At the r2SCAN meta-GGA level, a Zn atom (bonded to 4 O; 4.00 Å from the defect) at interstitial H (charge -1; as H on metal; nearest metals Ga at 1.6 Å, Zn at 2.3 Å, Zn at 2.5 Å, In at 3.1 Å and Ga at 3.1 Å) in amorphous InGaZnO4 quenched at 270 K/ps (remark: such values missed their lab check; a learned potential made the glass; usually not the lowest form at this charge) shows a ⁶⁷Zn NQCC (C_Q) of -19.2 MHz and a quadrupole asymmetry parameter η of 0.64.